First-principles data

## amorphous Ga-Zn mixed oxide with a molar Ga-to-Zn ratio of 1:5, Ga atom (neighbours O at 1.82, 1.84, 1.87 and 1.90 Å; nearest metal Zn at 2.77 Å; 4.67 Å from the defect) at an O vacancy holding one H (charge 0; as H on metal; the missing O was bonded to 1 Ga and 2 Zn; nearest metals Zn at 1.6 Å, Ga at 1.9 Å, Zn at 1.9 Å, Zn at 3.1 Å and Zn at 3.5 Å)
LAK on r2SCAN geometries results
remark: a learned potential made the glass; it may ionize in a larger cell; this form is never the stable one in HSE06
local s spin magnetization inside the PAW sphere: 0.004 electrons
spin-up minus spin-down p occupancy of the atom's PAW sphere: 0.004 electrons
l = 2 spin population in the atom's PAW augmentation sphere: 0.001 electrons

## amorphous InGaZnO_x (In/Ga/Zn molar ratio 2/3/1), In atom (neighbours O at 2.07, 2.12, 2.15, 2.16 and 2.44 Å; H at 2.07 Å; nearest metal Zn at 3.00 Å; 2.07 Å from the defect) at an O vacancy with one H 2.3 Å away (charge 0; as H on metal; the missing O was bonded to 2 In and 1 Ga; the metals nearest to the vacant site are Ga at 1.7 Å, In at 1.8 Å, In at 2.5 Å, Ga at 2.9 Å and Zn at 3.1 Å)
r2SCAN results
remark: a learned potential made the glass; this form is never the stable one in HSE06
local s spin magnetization inside the PAW sphere: 0.011 electrons
spin-up minus spin-down p occupancy of the atom's PAW sphere: 0.017 electrons
l = 2 spin population in the atom's PAW augmentation sphere: 0.011 electrons

## underdense amorphous InGaZnO4 of density 5.24 g/cm³, Ga atom (neighbours O at 1.81, 1.87 and 1.87 Å; nearest metal Ga at 2.92 Å; 2.26 Å from the defect) with the most spin in its sphere at an O vacancy holding one H (charge 0; as H on metal; the missing O was bonded to 2 Ga and 1 Zn; nearest metals Ga at 1.7 Å, Zn at 2.0 Å, Ga at 2.3 Å, Zn at 3.0 Å and Zn at 3.4 Å)
r2SCAN results
remark: a learned potential made the glass; it may ionize in a larger cell; this form is never the stable one in HSE06
local s spin magnetization inside the PAW sphere: 0.051 electrons
spin-up minus spin-down p occupancy of the atom's PAW sphere: 0.070 electrons
l = 2 spin population in the atom's PAW augmentation sphere: 0.013 electrons

## amorphous In-Ga-Zn oxide (In:Ga:Zn = 1:1:4), Zn atom (neighbours O at 1.90, 1.95, 2.02 and 2.41 Å; nearest metal Zn at 2.74 Å; 3.15 Å from the defect) at an O vacancy with one H 2.2 Å away (charge 0; as H on metal; the missing O was bonded to 4 Zn; the metals nearest to the vacant site are Zn at 1.5 Å, Zn at 2.3 Å, Zn at 2.9 Å, Zn at 3.1 Å and Zn at 3.2 Å)
LAK on r2SCAN geometries results
remark: a learned potential made the glass; it may ionize in a larger cell; this form is never the stable one in HSE06
local s spin magnetization inside the PAW sphere: 0.006 electrons
spin-up minus spin-down p occupancy of the atom's PAW sphere: 0.005 electrons
l = 2 spin population in the atom's PAW augmentation sphere: 0.014 electrons

## amorphous Ga-Zn mixed oxide with a molar Ga-to-Zn ratio of 5:1, H atom (neighbours Ga at 1.65 Å (which has 4 O), Ga at 1.95 Å (3 O); nearest O at 2.55 and 2.58 Å) at an O vacancy holding one H (charge 0; as H on metal; the missing O was bonded to 3 Ga; nearest metals Ga at 1.8 Å, Ga at 1.9 Å, Ga at 2.5 Å, Ga at 3.0 Å and Zn at 3.0 Å)
LAK on r2SCAN geometries results
remark: a learned potential made the glass; this form is never the stable one in HSE06
local s spin magnetization inside the PAW sphere: 0.014 electrons

## amorphous Ga-Zn mixed oxide with a molar Ga-to-Zn ratio of 2:1, H atom (neighbours Ga at 1.62 Å (which has 3 O), Zn at 1.88 Å (3 O); nearest O at 2.55 and 2.72 Å) at an O vacancy holding one H (charge 0; as H on metal; the missing O was bonded to 2 Ga and 1 Zn; nearest metals Ga at 1.7 Å, Ga at 1.9 Å, Zn at 2.0 Å, Zn at 3.1 Å and Ga at 3.3 Å)
HSE06 on r2SCAN geometries results
remark: a learned potential made the glass; it may ionize in a larger cell; this form is never the stable one in HSE06
local s spin magnetization inside the PAW sphere: 0.023 electrons

## amorphous In-Ga-Zn oxide (In:Ga:Zn = 2:1:1), In atom (neighbours O at 2.06, 2.15, 2.21 and 2.27 Å; H at 2.25 Å; nearest metal In at 3.03 Å; 2.02 Å from the defect) with the most spin in its sphere at an O vacancy holding one H (charge 0; as H on metal; the missing O was bonded to 3 In and 1 Zn; nearest metals In at 2.0 Å, In at 2.1 Å, In at 2.4 Å, Zn at 2.5 Å and Zn at 3.5 Å)
HSE06 on r2SCAN geometries results
remark: a learned potential made the glass; it may ionize in a larger cell; this form is never the stable one in HSE06
local s spin magnetization inside the PAW sphere: 0.089 electrons
spin-up minus spin-down p occupancy of the atom's PAW sphere: 0.055 electrons
l = 2 spin population in the atom's PAW augmentation sphere: 0.010 electrons

## amorphous In-Ga-Zn oxide (In:Ga:Zn = 3:1:1), Ga atom (neighbours O at 1.84, 1.85 and 1.92 Å; nearest metal In at 2.98 Å; 1.63 Å from the defect) with the most spin in its sphere at an O vacancy with one H 2.9 Å away (charge 0; as H on metal; the missing O was bonded to 2 In, 1 Ga and 1 Zn; the metals nearest to the vacant site are Ga at 1.6 Å, In at 2.2 Å, In at 2.3 Å, Zn at 2.4 Å and Ga at 3.2 Å)
HSE06 on r2SCAN geometries results
remark: a learned potential made the glass; the structure isn't a minimum in HSE06; it may ionize in a larger cell; this form is never the stable one in HSE06
local s spin magnetization inside the PAW sphere: 0.131 electrons
spin-up minus spin-down p occupancy of the atom's PAW sphere: 0.115 electrons
l = 2 spin population in the atom's PAW augmentation sphere: 0.004 electrons

## amorphous Ga-Zn mixed oxide with a molar Ga-to-Zn ratio of 1:1, Ga atom (neighbours O at 1.82, 1.84 and 1.87 Å; nearest metal Ga at 2.54 Å; 1.95 Å from the defect) with the most spin in its sphere at an O vacancy holding one H (charge 0; as H on metal; the missing O was bonded to 3 Ga; nearest metals Ga at 1.6 Å, Ga at 2.0 Å, Ga at 2.1 Å, Zn at 3.2 Å and Zn at 3.3 Å)
LAK on r2SCAN geometries results
remark: a learned potential made the glass; it may ionize in a larger cell; this form is never the stable one in HSE06
local s spin magnetization inside the PAW sphere: 0.089 electrons
spin-up minus spin-down p occupancy of the atom's PAW sphere: 0.103 electrons
l = 2 spin population in the atom's PAW augmentation sphere: 0.013 electrons

## amorphous In-Zn mixed oxide with a molar In-to-Zn ratio of 1:1, In atom (neighbours O at 2.15, 2.20, 2.20, 2.25, 2.25 and 2.26 Å; nearest metal Zn at 2.99 Å; 5.7 Å from the defect) at an O vacancy holding one H (charge 0; as H on metal; the missing O was bonded to 2 In and 1 Zn; nearest metals Zn at 1.9 Å, In at 2.1 Å, In at 2.9 Å, In at 3.2 Å and In at 3.4 Å)
LAK on r2SCAN geometries results
remark: a learned potential made the glass; it may ionize in a larger cell; this form is never the stable one in HSE06
local s spin magnetization inside the PAW sphere: 0.002 electrons
spin-up minus spin-down p occupancy of the atom's PAW sphere: 0.000 electrons
l = 2 spin population in the atom's PAW augmentation sphere: 0.000 electrons

## amorphous Ga2O3, Ga atom (neighbours O at 1.84, 1.86, 1.87 and 1.87 Å; nearest metal Ga at 2.89 Å; 6.69 Å from the defect) at an O vacancy holding one H (charge 0; as H on metal; the missing O was bonded to 3 Ga; nearest metals Ga at 2.0 Å, Ga at 2.1 Å, Ga at 2.1 Å, Ga at 3.0 Å and Ga at 3.2 Å)
r2SCAN results
remark: a learned potential made the glass; this form is never the stable one in HSE06
local s spin magnetization inside the PAW sphere: 0.004 electrons
spin-up minus spin-down p occupancy of the atom's PAW sphere: 0.003 electrons
l = 2 spin population in the atom's PAW augmentation sphere: 0.001 electrons

## amorphous In-Zn mixed oxide with a molar In-to-Zn ratio of 1:5, Zn atom (neighbours O at 1.87, 2.00 and 2.01 Å; nearest metal In at 2.86 Å; 2.04 Å from the defect) at an O vacancy with one H 3.3 Å away (charge 0; as H on metal; the missing O was bonded to 4 Zn; the metals nearest to the vacant site are In at 1.8 Å, Zn at 2.0 Å, Zn at 2.1 Å, In at 2.5 Å and Zn at 3.4 Å)
r2SCAN results
remark: a learned potential made the glass; it may ionize in a larger cell; this form is never the stable one in HSE06
local s spin magnetization inside the PAW sphere: 0.045 electrons
spin-up minus spin-down p occupancy of the atom's PAW sphere: 0.044 electrons
l = 2 spin population in the atom's PAW augmentation sphere: 0.006 electrons

## amorphous InGaZnO_x (In/Ga/Zn molar ratio 5/1/6), In atom (neighbours O at 2.11, 2.12, 2.13, 2.15 and 2.25 Å; nearest metal Zn at 2.99 Å; 2.02 Å from the defect) at an O vacancy with one H 2.4 Å away (charge 0; as H on metal; the missing O was bonded to 2 In and 2 Zn; the metals nearest to the vacant site are In at 1.8 Å, In at 2.0 Å, In at 2.5 Å, Zn at 2.5 Å and Zn at 2.8 Å)
LAK on r2SCAN geometries results
remark: a learned potential made the glass; it may ionize in a larger cell; this form is never the stable one in HSE06
local s spin magnetization inside the PAW sphere: 0.026 electrons
spin-up minus spin-down p occupancy of the atom's PAW sphere: 0.033 electrons
l = 2 spin population in the atom's PAW augmentation sphere: 0.012 electrons

## amorphous InGaZnO_x (In/Ga/Zn molar ratio 3/2/1), O atom (neighbours Ga at 1.85 Å (which has 3 O), In at 2.04 Å (6 O), In at 2.28 Å (6 O); 3.04 Å from the defect) at an O vacancy holding one H (charge 0; as H on metal; the missing O was bonded to 2 In, 1 Ga and 1 Zn; nearest metals Zn at 1.9 Å, Ga at 2.0 Å, In at 2.5 Å, In at 3.0 Å and In at 3.6 Å)
r2SCAN results
remark: a learned potential made the glass; it may ionize in a larger cell; this form is never the stable one in HSE06
local s spin magnetization inside the PAW sphere: 0.007 electrons
spin-up minus spin-down p occupancy of the atom's PAW sphere: 0.034 electrons

## amorphous InGaZnO_x (In/Ga/Zn molar ratio 10/1/1), O atom (neighbours In at 2.13 Å (which has 5 O), In at 2.20 Å (4 O), In at 2.23 Å (6 O), In at 2.36 Å (6 O); 3.44 Å from the defect) at an O vacancy holding one H (charge 0; as H on metal; the missing O was bonded to 4 In; nearest metals In at 1.9 Å, In at 2.0 Å, In at 2.5 Å, In at 2.9 Å and In at 4.1 Å)
LAK on r2SCAN geometries results
remark: a learned potential made the glass; it may ionize in a larger cell; this form is never the stable one in HSE06
local s spin magnetization inside the PAW sphere: 0.006 electrons
spin-up minus spin-down p occupancy of the atom's PAW sphere: 0.046 electrons

## amorphous In-Zn oxide (In:Zn = 1:2), Zn atom (neighbours O at 1.95, 1.96 and 1.98 Å; nearest metal Zn at 2.64 Å; 2.03 Å from the defect) at an O vacancy holding one H (charge 0; as H on metal; the missing O was bonded to 1 In and 3 Zn; nearest metals Zn at 2.0 Å, Zn at 2.3 Å, Zn at 2.3 Å, In at 2.4 Å and Zn at 2.7 Å)
LAK on r2SCAN geometries results
remark: a learned potential made the glass; it may ionize in a larger cell; this form is never the stable one in HSE06
local s spin magnetization inside the PAW sphere: 0.051 electrons
spin-up minus spin-down p occupancy of the atom's PAW sphere: 0.054 electrons
l = 2 spin population in the atom's PAW augmentation sphere: 0.010 electrons

## amorphous Ga-Zn mixed oxide with a molar Ga-to-Zn ratio of 1:2, O atom (neighbours Ga at 1.90 Å (which has 4 O), Zn at 2.04 Å (4 O), Ga at 2.08 Å (5 O), Zn at 2.09 Å (3 O); 2.98 Å from the defect) at an O vacancy holding one H (charge 0; as H on metal; the missing O was bonded to 4 Zn; nearest metals Zn at 1.5 Å, Zn at 1.6 Å, Zn at 1.8 Å, Zn at 2.4 Å and Zn at 3.5 Å)
r2SCAN results
remark: a learned potential made the glass; this form is never the stable one in HSE06
local s spin magnetization inside the PAW sphere: 0.006 electrons
spin-up minus spin-down p occupancy of the atom's PAW sphere: 0.046 electrons

## amorphous In-Ga mixed oxide with a molar In-to-Ga ratio of 3:1, In atom (neighbours O at 2.07, 2.09, 2.11, 2.13 and 2.36 Å; nearest metal In at 3.26 Å; 1.96 Å from the defect) at an O vacancy with one H 3.2 Å away (charge 0; as H on metal; the missing O was bonded to 4 In; the metals nearest to the vacant site are In at 1.9 Å, In at 2.0 Å, In at 2.4 Å, In at 3.8 Å and In at 3.8 Å)
r2SCAN results
remark: a learned potential made the glass; it may ionize in a larger cell; this form is never the stable one in HSE06
local s spin magnetization inside the PAW sphere: 0.015 electrons
spin-up minus spin-down p occupancy of the atom's PAW sphere: 0.012 electrons
l = 2 spin population in the atom's PAW augmentation sphere: 0.006 electrons

## amorphous InGaZnO_x (In/Ga/Zn molar ratio 1/3/2), In atom (neighbours O at 2.05, 2.11, 2.13 and 2.22 Å; nearest metal Ga at 3.11 Å; 2.06 Å from the defect) at an O vacancy with one H 2.4 Å away (charge 0; as H on metal; the missing O was bonded to 2 In, 1 Ga and 1 Zn; the metals nearest to the vacant site are In at 2.0 Å, In at 2.1 Å, Ga at 2.2 Å, Zn at 2.5 Å and Zn at 3.6 Å)
LAK on r2SCAN geometries results
remark: a learned potential made the glass; this form is never the stable one in HSE06
local s spin magnetization inside the PAW sphere: 0.023 electrons
spin-up minus spin-down p occupancy of the atom's PAW sphere: 0.021 electrons
l = 2 spin population in the atom's PAW augmentation sphere: 0.006 electrons

## amorphous In-Ga-Zn oxide (In:Ga:Zn = 1:4:1), Ga atom (neighbours O at 1.84, 1.86, 1.87 and 1.89 Å; nearest metal Ga at 2.84 Å; 6.2 Å from the defect) at an O vacancy holding one H (charge 0; as H on metal; the missing O was bonded to 1 In, 1 Ga and 1 Zn; nearest metals Zn at 2.3 Å, Ga at 2.4 Å, In at 2.6 Å, Ga at 2.9 Å and Zn at 3.1 Å)
LAK on r2SCAN geometries results
remark: a learned potential made the glass; this form is never the stable one in HSE06
local s spin magnetization inside the PAW sphere: 0.003 electrons
spin-up minus spin-down p occupancy of the atom's PAW sphere: 0.002 electrons
l = 2 spin population in the atom's PAW augmentation sphere: 0.001 electrons